Simulation summary

gas-phase adduct of Ti(CH3)Cl3 with HCOOH preceding protonolysis to Ti(HCOO)Cl3 and CH4, spin multiplicity 1 | r²SCAN-D4//ωB97X-D3(BJ) (remark: not checked against measurements) | enthalpy at 298 K relative to the separated reactants: -42.6 kJ/mol
C in Fd-3m, Zn on C's site, net spin 3 μB at charge +1 and 2 μB at charge 0 | hybrid DFT (HSE06) (remark: the spin is unsure; such values missed their lab check) | emission width at 0 K (electron capture at charge +1): 0.26 eV | emission width at 0 K (hole capture at charge 0): 0.26 eV
wurtzite aluminum nitride, vacancy-boron pair (Va_N–B_Al), total magnetic moment 1 μB for q = 0 and 0 μB for q = -1 | HSE06 + one-dimensional multiphonon theory (remark: a lower electronic state was found; one vibration describes it poorly; depends on where the coupling is taken; such values missed their lab check badly, and real capture can be far faster) | direct multiphonon capture cross-section at 300 K (electron capture at charge 0): 2.9e-15 cm² | direct multiphonon capture cross-section at 150 K (electron capture at charge 0): 5.2e-17 cm² | direct multiphonon capture cross-section at 450 K (electron capture at charge 0): 1.1e-14 cm² | direct multiphonon capture coefficient at 300 K (electron capture at charge 0): 6.2e-08 cm³/s | activation energy of the capture cross-section near 300 K (electron capture at charge 0): 0.11 eV
interstitial O near the interface of amorphous SiO2 on amorphous InGaZnO4, 4.7 Å into the amorphous InGaZnO4 from interface 1, bonded to 1 Ga + 1 In + 1 O at charge +2, bonded to 2 Ga + 2 In at charge -2 | DFT (r2SCAN) (remark: one site in one model; a metastable level in HSE06; the glass itself may hold the carrier; the defect moves or rebonds away from this site; its depth differs with its charge; the same calculation in HSE06 missed its lab check) | transition level above valence band of amorphous InGaZnO4 (+1/0): 0.07 eV
α-quartz SiO2 in P3221, Ge on Si's site next to Hf on Si's site, charge -1, spin 1/2, about C1 symmetry, nucleus: O with 1 Ge at 1.79 Å and 1 Hf at 1.92 Å, 1.79 Å from the atom with the most spin | hybrid DFT (HSE06) (remark: a lower, rearranged state exists) | isotropic ¹⁷O hyperfine coupling a: -11.4 MHz | axial ¹⁷O hyperfine coupling b (A∥ = a + 2b): -4.58 MHz | quadrupole coupling eQVzz/h of ¹⁷O: -3.78 MHz | field-gradient asymmetry η: 0.34 | net spin on the atom (in its Voronoi cell): 0.026 electrons | net s spin on the atom (in its PAW sphere): 0.001 electrons
diffusion of the interstitial H along the (110) twin boundary in MnP-type NiSi | DFT (r2SCAN) (remark: not checked against measurements) | migration barrier (along [001]): 0.31 eV | migration barrier (along [1-10]): 0.31 eV | migration barrier in the easiest direction minus the bulk's: 0.04 eV | migration barrier in the easiest direction minus the bulk's, plus the segregation energy: -0.03 eV
Si(110), with one H on each top Si atom, etch step (*Si)Si(OH)3 + H2O2(g) → *Si(OH) + Si(OH)4(g) (H2O2 breaking the last Si-Si back bond; once the site has reacted with 2 H2O), 1.25 nm² cell | transition-state theory on HSE06-D3(BJ)//r²SCAN+rVV10 with a CCSD(T) cluster correction (remark: r2SCAN+rVV10 missed its lab check on barriers; a lower path may exist) | log10 of the rate of crossing the barrier in s⁻¹ (from the gas at 1 Torr, per free site, 25 °C): -13.2 | log10 of the rate of crossing the barrier in s⁻¹ (from the gas at 1 Torr, per free site, 250 °C): -7.2 | log10 of the rate of crossing the barrier in s⁻¹ (from the gas at 1 Torr, per free site, 600 °C): -3.8 | log10 of the rate constant of crossing the barrier in s⁻¹ (from the adsorbed state, 25 °C): -9.6 | log10 of the rate constant of crossing the barrier in s⁻¹ (from the adsorbed state, 250 °C): -0.6 | log10 of the rate constant of crossing the barrier in s⁻¹ (from the adsorbed state, 600 °C): 4.3
amorphous indium gallium zinc oxide with an atomic ratio of In:Ga:Zn = 1:3:2, Ga atom (with a share of the trapped electrons; neighbours O at 1.89, 1.89 and 1.94 Å; nearest metal Ga at 2.39 Å; 2.52 Å from the defect) at an O vacancy (charge 0; the missing O was bonded to 3 Ga; nearest metals Ga at 1.6 Å, Ga at 2.5 Å, Zn at 2.6 Å, Ga at 2.6 Å and Ga at 3.3 Å) | LAK on r²SCAN geometries (remark: such values missed their lab check; a learned potential made the glass) | quadrupole coupling C_Q of ⁷¹Ga: -25.6 MHz | field-gradient asymmetry η: 0.37
β-silicon nitride in No. 176, hafnium-hafnium pair (Hf_Si–Hf_Si), ground-state configuration in each charge state | hybrid DFT (HSE06) (remark: not checked against measurements) | transition level above valence band (0/-1): 4.14 eV | pressure coefficient of the transition level's height above the valence band (0/-1): 11 meV/GPa | pressure coefficient of the transition level's depth below the conduction band (0/-1): 3 meV/GPa
the reaction Al(CH3CH(CH2)CH3)F2* → Al(CH3CH(CH2)CH3)F* + F* on Al-terminated Ni2Al3(10-11) | harmonic transition-state theory on optB88-vdW//rev-vdW-DF2 (remark: the same calculation in rev-vdW-DF2 missed its lab check on barriers) | log10 of the forward rate constant in s⁻¹ (200 °C): 5.7 | log10 of the forward rate constant in s⁻¹ (300 °C): 7.0 | log10 of the forward rate constant in s⁻¹ (400 °C): 8.0 | log10 of the backward rate constant in s⁻¹ (300 °C, per site at unit coverages): 10.1 | log10 of the reaction probability per collision from the gas (300 °C): 0.0
amorphous In-Ga oxide (In:Ga = 1:2), H atom (neighbours In at 1.87 Å (which has 5 O), In at 1.96 Å (6 O); nearest O at 2.39 and 2.44 Å) at an O vacancy with one H 2.5 Å away (charge 0; as H on metal; the missing O was bonded to 1 In and 3 Ga; the metals nearest to the vacant site are Ga at 1.8 Å, Ga at 2.0 Å, Ga at 2.3 Å, In at 2.6 Å and Ga at 3.2 Å) | DFT (r2SCAN) (remark: a learned potential made the glass; this form is never the stable one in HSE06) | net s spin on the atom (in its PAW sphere): 0.013 electrons
TaSi2 in P6222, La on Ta's site, rich limits set by the pure elements or spontaneous vacancies, ignoring other compounds | PBEsol on r²SCAN geometries (remark: not checked against measurements) | solution energy (Ta-rich, La from bulk La): 3.93 eV | solution energy (Si-rich, La from bulk La): 2.19 eV
amorphous InGaZnO4 of low density (5.24 g/cm³), H atom (neighbours Zn at 1.60 Å (which has 3 O); nearest O at 2.89 and 2.90 Å) at an O vacancy with one H 2.8 Å away (charge -1; as H on metal; the missing O was bonded to 2 Ga and 2 Zn; the metals nearest to the vacant site are Ga at 1.5 Å, Ga at 1.6 Å, Zn at 2.5 Å, Zn at 2.8 Å and Ga at 3.6 Å) | LAK on r²SCAN geometries (remark: such values missed their lab check, which had only other elements; a learned potential made the glass; metals trap two of the electrons, and in HSE06 such forms are almost never as stable as charge +1) | quadrupole coupling C_Q of ²H: 0.062 MHz | field-gradient asymmetry η: 0.06
zirconium disilicide in No. 63, free-standing (110) nanofilm (thickness 1.91 nm), 32-layer slab, Si-terminated on both sides, outermost Si–Si interlayer spacing 0.37 Å before relaxation | DFT (r2SCAN) (remark: this method missed its lab check on elements' work functions) | work function: 4.99 eV
amorphous In-Ga-Zn oxide (In:Ga:Zn = 2:1:2), Ga atom (bonded to 5 O; 3.87 Å from the defect) at an O vacancy holding one H (charge +1; as H on metal; the missing O was bonded to 2 In and 1 Zn; nearest metals In at 2.1 Å, Zn at 2.5 Å, Zn at 2.6 Å, In at 2.7 Å and Zn at 3.2 Å) | DFT (r2SCAN) (remark: such values missed their lab check; a learned potential made the glass) | quadrupole coupling C_Q of ⁷¹Ga: -18.5 MHz | field-gradient asymmetry η: 0.22
dissociation of adsorbed SiH3Cl into adsorbed SiH3 and Cl on Br-covered, Si-terminated tetragonal MoSi2(112) (6.5 Br nm⁻²), surface cell area 1.24 nm² | optB88-vdW//rev-vdW-DF2 (remark: not checked against measurements; the surface itself rearranges; the layer rearranges into a higher form than its reference, and a lower one may exist; the layer has a lower arrangement that the search missed) | reaction energy (each species adsorbed separately): 0.13 eV
an O vacancy with Mg in place of Hf beside it near the interface of monoclinic HfO2(001) on amorphous SiO2, 0.7 Å into the monoclinic HfO2 from interface 1 | hybrid DFT (HSE06) (remark: one site in one model; this method missed its lab check) | isotropic Hf-177 hyperfine coupling of the atom with the most spin (charge state -1): 571.3 MHz
pristine GaP(110), etch step *PH2 + *PH → *P + PH3(g) (PH3 forming from PH2 and a neighbouring PH; once the site has reacted with 3 HBr), 1.25 nm² surface cell | HSE06-D3(BJ)//r²SCAN+rVV10 (remark: its k-points omit Γ, so the gap may be too wide; the product's form varies between like surfaces) | calculated gap of the thin slab with its surface states (after the step, with any gaseous product gone): 2.07 eV | highest occupied level of the slab (after the step, with any gaseous product gone, relative to vacuum): -6.74 eV | lowest unoccupied level of the slab (after the step, with any gaseous product gone, relative to vacuum): -4.67 eV
orthorhombic Sb2Se3 in Pnma, interstitial Mg | hybrid DFT (HSE06) | distance from the Mg atom to its nearest neighbour, Se (charge +2): 2.53 Å
glassy ZrF4, reaction Zr* + 4 F* + HBr(g) → Zr vacancy + ZrF3Br(g) + HF(g) at a top Zr atom (originally bonded to 6 F), 1.39 nm² surface cell | HSE06-D3(BJ)//r²SCAN+rVV10 (remark: r2SCAN+rVV10 missed its lab check on which materials etch; one site of one small amorphous model) | overall reaction energy per atom removed: 2.85 eV
water attack on cluster-modeled WO3 (WO2(OH)-OWO2OH) with W-O bond rupture in aqueous solution, no further explicit waters, etchant at 1 mol/L, hydrolysis | B3LYP-D4/C-PCM (remark: this method missed its lab check; the metal has fewer neighbors than in many solids, so may react far more easily than its film; the metal may hold too few waters; ωB97M-V's barriers on metals are below measured ones; forms with a further bridge, which can be much lower, were left out) | Gibbs energy rise at 25 °C (between the two points that set ωB97M-V's barrier): 27.3 kJ/mol
amorphous oxide of In and Ga in the atomic ratio 3:1, O atom (bonded to 4 In at 2.11 to 2.28 Å), quenched structure 6, no defects | HSE06 on r²SCAN geometries (remark: such values missed their lab check; a learned potential made the glass) | quadrupole coupling C_Q of ¹⁷O: -1.36 MHz
Te-substitutional F in freestanding ML GaTe | rev-vdW-DF2 (remark: a lower bound, as the guest's own compounds aren't counted; not checked against measurements) | formation energy when neutral (Ga-rich, with F from F2 gas): -2.09 eV | formation energy when neutral (Te-rich, with F from F2 gas): -1.52 eV
Zn at the bcc Mo Σ5(001) twist boundary, substitutional at Mo site, 1.01 solute atoms/nm² | DFT (r2SCAN) | shortest Zn-Mo distance: 2.56 Å | Bader charge of the Zn solute: -0.34 e | expansion normal to the boundary, relative to the clean one: -0.01 Å